Calculated properties

We ran r2SCAN+rVV10 on the reaction BuNH2 → C4H10N* + H* (by N-H scission; BuNH2 = butylamine) on clean Mo(110) (1.12 nm² cell) and found that its N–H separation at the saddle point for the bond that breaks is 1.34 Å and its lower bound on the saddle-point imaginary frequency is 1328 1/cm.